Calculated properties

According to r²SCAN+rVV10, a C atom (bonded to 3 H and C; one of 12 alike) of gaseous tetrakis(tert-butoxo)titanium (Ti(OtBu)4) (single molecule in vacuum) has a d_C-H of 1.09 Å and an internuclear distance of the carbon-carbon bond of 1.52 Å.
According to r²SCAN+rVV10, wurtzite GaN with La on 16.7% of the cation sites ((0001) film at +3% biaxial strain, one quasi-random Ga40La8N48 cell, single domain) (remark: not checked against measurements) has a C11 of 225 GPa, a C12 of 93 GPa, a C13 of 90 GPa, a C33 of 262 GPa and a C44 of 72 GPa.
At the HSE06 ΔSCF on r²SCAN geometries level, the point defect As_{O} in α-alumina [R-3c, #167] (charge +1, atom: As with 1 O at 1.98 Å and 3 Al at 2.21 to 2.27 Å, part of the defect) (remark: such values missed their lab check) shows an As 3d BE shift referenced to the arsenic-on-aluminum defect with charge +2 of -5.22 eV.
According to rev-vdW-DF2, Br-for-Te substitution in a freestanding 2H-phase MoTe2 monolayer (remark: a carrier spreads over the cell; such values missed their lab check) has a (+1/0) defect level above the top of the valence band of 0.79 eV, a (+1/0) defect level below the bottom of the conduction band of 0.32 eV and a position of the +1/0 defect transition level relative to E_vac of -4.29 eV.